{"formula": "cubic Y2O3", "sg": "Ia-3", "case": "Fe on Y's site, charge -2, spin 3/2, on the Y site with 6 O at a mean 2.28 Å, about C1 symmetry, nucleus: Y with 6 O at 2.23 to 2.35 Å, 3.27 Å from the atom with the most spin", "xc": "r2SCAN on HSE06 geometries", "remark": "hardly checked against measurements for such a metal; the isotropic part lacks core polarization", "isotropic ⁸⁹Y hyperfine coupling a [MHz]": 4.32, "axial ⁸⁹Y hyperfine coupling b (A∥ = a + 2b) [MHz]": 0.25}